Calculated properties

According to DFT (r2SCAN), orthorhombic GaAlB₂As₄ (No. 38) has a volume of 18 Å3/atom.